DFT results

| Compound | Symmetry | System | Functional | Remark | Result |
|---|---|---|---|---|---|
| (10-11)-oriented hexagonal ScZr surface | P-6m2, no. 187 | - | RPBE | - | hydrogen adsorption energy calculated with the RPBE functional -1.001 eV |
| (111)-oriented β-ZrSi surface | Cmcm, no. 63 | - | RPBE | - | hydrogen adsorption energy calculated with the RPBE functional -0.20 eV; energy of adsorption of OH (GGA-RPBE) -0.886 eV; DFT-RPBE adsorption energy of atomic hydrogen minus that of OH 0.69 eV |
| Hf2Se | P63/mmc | (0001) surface | RPBE | - | hydrogen adsorption energy calculated with the RPBE functional -1.00 eV |
| (10-14)-oriented trigonal BaCu2GeS4 surface | P3_121, no. 152 | - | RPBE | relaxed again to a volume 8% larger than its try's | hydrogen adsorption energy calculated with the RPBE functional -0.84 eV |
| (112)-oriented tetragonal ThNi2Sn2 surface | P4/nmm, no. 129 | - | RPBE | - | hydrogen adsorption energy calculated with the RPBE functional -0.709 eV; energy of adsorption of CO (GGA-RPBE) -1.79 eV; DFT-RPBE adsorption energy of atomic hydrogen minus that of CO 1.08 eV |
| PrYMg4 | F-43m | (111) surface | RPBE | - | hydrogen adsorption energy calculated with the RPBE functional -0.50 eV |
| (001)-oriented orthorhombic Y6Ir5 surface | Immm, no. 71 | - | RPBE | - | hydrogen adsorption energy calculated with the RPBE functional -0.80 eV; chlorine adsorption energy calculated with the RPBE functional -1.96 eV; difference in energy of adsorption (H minus Cl) at the GGA-RPBE level 1.16 eV |
| Cu2HgSiTe3Se | Cm | (010) surface | RPBE | relaxed again to a volume 9% larger than its try's | hydrogen adsorption energy calculated with the RPBE functional 0.62 eV |
| PdAg2Au2 | C2/m | slab: large | RPBE | - | hydrogen adsorption energy calculated with the RPBE functional 0.03 eV; sulfur adsorption energy calculated with the RPBE functional -0.371 eV; difference in energy of adsorption (H minus S) at the GGA-RPBE level 0.40 eV |
| (01-12)-oriented rhombohedral BaRu3O12 surface | R3c, no. 161 | - | RPBE | relaxed again to an a axis 11% longer than its try's | hydrogen adsorption energy calculated with the RPBE functional -0.56 eV |
| (0001)-oriented hexagonal Zr10Ir3Pt3 surface | P-62m, no. 189 | - | RPBE | - | hydrogen adsorption energy calculated with the RPBE functional -0.98 eV |
| (100)-oriented tetragonal ThNi2P2 surface | P4/nmm, no. 129 | slab: large | RPBE | - | hydrogen adsorption energy calculated with the RPBE functional -0.655 eV |
| HfZr4C4 | P-1 | slab: large | RPBE | - | hydrogen adsorption energy calculated with the RPBE functional -0.90 eV |
| (221)-oriented orthorhombic Mn3Pt5 surface | Cmmm, no. 65 | - | RPBE | - | hydrogen adsorption energy calculated with the RPBE functional -0.40 eV |
| (111)-oriented cubic Ni7Pt surface | Fm-3m, no. 225 | - | RPBE | - | hydrogen adsorption energy calculated with the RPBE functional -0.52 eV; oxygen adsorption energy calculated with the RPBE functional 0.03 eV; difference in energy of adsorption (H minus O) at the GGA-RPBE level -0.55 eV |
| (110)-oriented rutile RuO2 surface | - | - | RPBE | - | hydrogen adsorption energy calculated with the RPBE functional -1.01 eV; sulfur adsorption energy calculated with the RPBE functional 0.54 eV; difference in energy of adsorption (H minus S) at the GGA-RPBE level -1.55 eV |